{"formula": "amorphous HfO2 with 6.7 OH per nm²", "case": "reaction O-H* + HfCp(OMe)3 → O-Hf(OMe)3* + CpH (HfCp(OMe)3 = (cyclopentadienyl)trimethoxohafnium) at a full inhibitor layer of acetic acid (bound by AcOH + OH* → C2H3O2* + H2O; 6.7 per nm²), less one molecule per cell,, 1.19 nm² cell, gas at 10 Pa", "xc": "transition-state theory on optB88-vdW//r2SCAN+rVV10", "remark": "not checked against measurements; a surface atom is drawn up, over an unknown barrier; an unconfirmed saddle; one patch of a glass that a learned potential made; with estimated vibrations", "log10 of the surface reaction rate constant relative to the adsorbed state, k in s⁻¹, T = 250 °C": -5.6}